Computed values

orthorhombic ordered Ti5Ge1.5Si1.5 (space group Amm2, No. 38) by MS-B86bl -> density of electronic states g(E) within roughly 0.4 eV on either side of the Fermi level 0.661 states/eV per atom
triclinic sodium orthogermanate (Na4GeO4) (space group P-1, No. 2) by r2SCAN -> calculated largest eigenvalue gap in the neighborhood of the Fermi level 3.586 eV, calculated energy gap between occupied and unoccupied states 3.586 eV